optB88-vdW//rev-vdW-DF2 gives an adlayer of chd on Ru(10-15) (1.69 nm² cell, chd: 1,3-cyclohexadiene) (remark: not checked against measurements; a forced packing, past saturation) a mean adsorption energy (per adsorbate, negative for favorable adsorption) at a surface density of 3.5 nm⁻² of -1.63 eV.

RPBE//rev-vdW-DF2 predicts that NO/t-MoSi<sub>2</sub>(112), Si-terminated surface (simulation cell of 1.24 nm² in the surface plane) (remark: not checked against measurements; the surface itself rearranges) has a mean adsorption energy (per adsorbate, negative for favorable adsorption) at a surface density of 3.2 nm⁻² of -1.85 eV, a mean adsorption energy (per adsorbate, negative for favorable adsorption) at a surface density of 4.8 nm⁻² of -1.87 eV and a mean adsorption energy (per adsorbate, negative for favorable adsorption) at a surface density of 9.7 nm⁻² of -1.60 eV.

rev-vdW-DF2 gives PF<sub>3</sub> overlayer on Rh(111) (simulation cell of 1.01 nm² in the surface plane) a mean adsorption energy (per adsorbate, negative for favorable adsorption) at a surface density of 1.0 nm⁻² of -1.81 eV, a mean adsorption energy (per adsorbate, negative for favorable adsorption) at a surface density of 2.0 nm⁻² of -1.83 eV, a mean adsorption energy (per adsorbate, negative for favorable adsorption) at a surface density of 3.0 nm⁻² of -1.85 eV, a mean adsorption energy (per adsorbate, negative for favorable adsorption) at a surface density of 4.0 nm⁻² of -1.86 eV, a mean adsorption energy (per adsorbate, negative for favorable adsorption) at a surface density of 5.0 nm⁻² of -1.67 eV and a mean adsorption energy (per adsorbate, negative for favorable adsorption) at a surface density of 6.0 nm⁻² of -1.44 eV.

RPBE//rev-vdW-DF2 predicts that an adsorbed layer of ethylbenzene (PhEt) molecules on the (111) face of Mo (1.55 nm² cell, PhEt: ethylbenzene) (remark: not checked against measurements) has a mean adsorption energy (per adsorbate, negative for favorable adsorption) at a surface density of 0.6 nm⁻² of -0.07 eV, a mean adsorption energy (per adsorbate, negative for favorable adsorption) at a surface density of 1.9 nm⁻² of -0.22 eV, a mean adsorption energy (per adsorbate, negative for favorable adsorption) at a surface density of 2.6 nm⁻² of 0.36 eV and a mean adsorption energy (per adsorbate, negative for favorable adsorption) at a surface density of 3.9 nm⁻² of 0.70 eV.

r²SCAN+rVV10//rev-vdW-DF2 gives an adlayer of COD on Cu(111) (0.9 nm² cell, cod: 1,5-cyclooctadiene) (remark: not checked against measurements; at best metastable in rev-vdW-DF2) a mean adsorption energy (per adsorbate, negative for favorable adsorption) at a surface density of 3.3 nm⁻² of -0.77 eV.